Computed values

CrP₄ (chromium tetraphosphide) (C2/c), (001) slab, film thickness 7.9 Å | r²SCAN (remark: doubtful) | electron work function 4.98 eV
Ni₂Se₃S (C2/m), 2D slab, 2 ML | HSE06+D3(BJ) (remark: doubtful) | electron work function 5.04 eV
Zr₂VTe₆ (C2/m), 2D slab, 2 ML | rVV10 | electron work function 5.17 eV
PtSbSe (112̄0) (P3m1), film thickness 11.7 Å | BEEF-vdW | electron work function 5.13 eV
Ta₈Au (001) (I4/mmm), film thickness 6.8 Å | HSE06 | electron work function 4.07 eV
Y₈Al (110) (I4/mmm), film thickness 22.1 Å | PBEsol | electron work function 3.04 eV
Au₃Cu₂Zn₃ (101̄0) (P6̄2m), film thickness 6.0 Å | PBEsol | electron work function 4.64 eV
IrZn₂Ge (0001) (P6₃/mmc), film thickness 16.4 Å | HSE06 | electron work function 3.80 eV